First-principles data

ordered Ge$_{0.75}$Si$_{0.25}$ (space group Cm), V$_\text{Ge}^{0}$ center (site 6 of 9), 36-atom cell | HSEsol | maximum atom-resolved spin moment 0.000 μ_B
Tl2FeGeTe4 (space group I-42m) | PBEsol | maximum atom-resolved spin moment 3.115 μ_B
BFN (space group Amm2) | HSE03 (remark: not the ground state) | maximum atom-resolved spin moment 4.039 μ_B
VF2 (space group P42/mnm), under +0.5% of biaxial strain in the (001) plane | PBE | maximum atom-resolved spin moment 3.081 μ_B